Simulation summary

compound & system & method & remark & initial-state O 1s core-level shift (CLS) from the mean O binding energy in the defect-free film [eV] & initial-state contribution to the O 1s binding energy shift, referenced to the same atom with no defect present [eV] \\
\hline
amorphous 2:3:1 indium-gallium-zinc oxide & O atom (bonded to 3 In; to 3 In and 1 Zn without the defect; 2.33 Å from the defect) at an O vacancy (charge +2; the missing O was bonded to 4 In; nearest metals In at 2.0 Å, In at 2.3 Å, In at 2.3 Å, In at 2.4 Å and Ga at 3.8 Å) & DFT-r2SCAN & not checked against measurements; a learned potential made the glass; includes a lasting rearrangement of the glass; without the cell's charged background, about 0.2 eV higher per unit of positive charge; with the core hole its sign may differ & 0.05 & 0.20 \\
amorphous In-Ga oxide (In:Ga = 2:1) & O atom (bonded to 1 In and 2 Ga; to 2 In and 2 Ga without the defect; 3.16 Å from the defect) at two interstitial H from a split H2 (charge 0; as one H on metal and a hydroxyl; the metals nearest to either H are In at 1.7 Å, Ga at 2.5 Å, In at 2.7 Å, In at 2.8 Å and In at 3.0 Å) & DFT-r2SCAN & not checked against measurements; a learned potential made the glass; with the core hole its sign may differ & 0.03 & -0.33 \\
InGaZnO4 (amorphous) & O atom (bonded to 2 Ga and 1 Zn; 2.32 Å from the defect) at an O vacancy with one H 3.5 Å away (charge -1; as H on metal; the missing O was bonded to 3 In and 1 Ga; the metals nearest to the vacant site are In at 1.6 Å, In at 1.8 Å, In at 2.2 Å, Zn at 3.5 Å and Ga at 3.6 Å) & DFT-r2SCAN & not checked against measurements; a learned potential made the glass; metals trap two of the electrons, and in HSE06 such forms are almost never as stable as charge +1; without the cell's charged background, about 0.2 eV higher per unit of positive charge; with the core hole its sign may differ & -0.61 & -0.28 \\
gallium zinc oxide (amorphous, 5 Ga per 1 Zn) & O atom (bonded to 2 Ga and 1 Zn; 2.84 Å from the defect) at an O vacancy (charge +2; the missing O was bonded to 2 Ga and 1 Zn; nearest metals Zn at 2.2 Å, Ga at 2.4 Å, Ga at 2.9 Å, Zn at 3.3 Å and Ga at 3.3 Å) & DFT-r2SCAN & not checked against measurements; a learned potential made the glass; includes a lasting rearrangement of the glass; without the cell's charged background, about 0.2 eV higher per unit of positive charge; with the core hole its sign may differ & 0.12 & 0.23 \\
amorphous 1:2:1 indium-gallium-zinc oxide & O atom (bonded to 1 In, 2 Ga and 1 Zn; 3.22 Å from the defect) at interstitial H (charge -1; as H on metal; nearest metals Ga at 1.6 Å, Ga at 2.7 Å, Ga at 2.9 Å, Zn at 3.2 Å and Zn at 3.4 Å) & DFT-r2SCAN & not checked against measurements; a learned potential made the glass; usually not the lowest form at this charge; without the cell's charged background, about 0.2 eV higher per unit of positive charge; with the core hole its sign may differ & 0.60 & 0.02 \\
indium gallium oxide (amorphous, 1 In per 1 Ga) & O atom (bonded to 1 In and 2 Ga; 3.70 Å from the defect) at an O vacancy with one H 2.6 Å away (charge -1; as H on metal; the missing O was bonded to 2 In and 1 Ga; the metals nearest to the vacant site are Ga at 1.6 Å, In at 1.9 Å, In at 2.0 Å, Ga at 3.6 Å and In at 3.7 Å) & DFT-r2SCAN & not checked against measurements; a learned potential made the glass; metals trap two of the electrons, and in HSE06 such forms are almost never as stable as charge +1; without the cell's charged background, about 0.2 eV higher per unit of positive charge; with the core hole its sign may differ & -0.16 & -0.07 \\
amorphous 3:1:1 indium-gallium-zinc oxide & O atom (bonded to 3 In and 1 Zn; 2.98 Å from the defect) at an O vacancy holding one H (charge +1; as H on metal; the missing O was bonded to 1 In and 2 Ga; nearest metals Ga at 1.9 Å, Ga at 2.2 Å, In at 2.8 Å, In at 3.4 Å and In at 3.5 Å) & DFT-r2SCAN & not checked against measurements; a learned potential made the glass; without the cell's charged background, about 0.2 eV higher per unit of positive charge; with the core hole its sign may differ & 0.05 & 0.18 \\
indium gallium oxide (amorphous, 1 In per 5 Ga) & O atom (bonded to 1 In and 3 Ga; 2.31 Å from the defect) at an O vacancy (charge +2; the missing O was bonded to 1 In and 2 Ga; nearest metals Ga at 2.1 Å, Ga at 2.3 Å, In at 2.4 Å, Ga at 3.1 Å and Ga at 3.2 Å) & DFT-r2SCAN & not checked against measurements; a learned potential made the glass; includes a lasting rearrangement of the glass; without the cell's charged background, about 0.2 eV higher per unit of positive charge; with the core hole its sign may differ & 0.55 & 0.21 \\
amorphous 1:1:2 indium-gallium-zinc oxide & O atom (bonded to 1 In, 2 Ga and 1 Zn; 3.49 Å from the defect) at interstitial H (charge -1; as H on metal; nearest metals Ga at 1.7 Å, Zn at 1.8 Å, Zn at 2.3 Å, Ga at 2.4 Å and Ga at 3.5 Å) & DFT-r2SCAN & not checked against measurements; a learned potential made the glass; usually not the lowest form at this charge; without the cell's charged background, about 0.2 eV higher per unit of positive charge; with the core hole its sign may differ & 0.08 & -0.06 \\
amorphous In-Ga-Zn oxide (In:Ga:Zn = 10:1:1) & O atom (bonded to 4 In; 2.60 Å from the defect) at interstitial H (charge +1; as a hydroxyl; nearest metals Zn at 2.5 Å, In at 2.7 Å, In at 2.8 Å, In at 2.8 Å and In at 3.4 Å) & DFT-r2SCAN & not checked against measurements; a learned potential made the glass; without the cell's charged background, about 0.2 eV higher per unit of positive charge; with the core hole its sign may differ & 0.19 & 0.06 \\
amorphous 1:4:1 indium-gallium-zinc oxide & O atom (bonded to 1 Ga and 2 Zn; 2.79 Å from the defect) at an O vacancy holding one H (charge +1; as H on metal; the missing O was bonded to 1 In, 1 Ga and 1 Zn; nearest metals Ga at 2.1 Å, Zn at 2.1 Å, In at 2.7 Å, Ga at 2.7 Å and Zn at 3.1 Å) & DFT-r2SCAN & not checked against measurements; a learned potential made the glass; without the cell's charged background, about 0.2 eV higher per unit of positive charge; with the core hole its sign may differ & -0.05 & 0.03 \\
amorphous 3:1:2 indium-gallium-zinc oxide & O atom (bonded to 3 In and 1 Zn; 3.83 Å from the defect) at an O vacancy with one H 2.8 Å away (charge -1; as H on metal; the missing O was bonded to 1 In, 1 Ga and 2 Zn; the metals nearest to the vacant site are Ga at 1.5 Å, In at 1.8 Å, Zn at 2.7 Å, Zn at 2.9 Å and Zn at 3.0 Å) & DFT-r2SCAN & not checked against measurements; a learned potential made the glass; it may ionize in a larger cell; metals trap two of the electrons, and in HSE06 such forms are almost never as stable as charge +1; without the cell's charged background, about 0.2 eV higher per unit of positive charge; with the core hole its sign may differ & 0.03 & -0.09 \\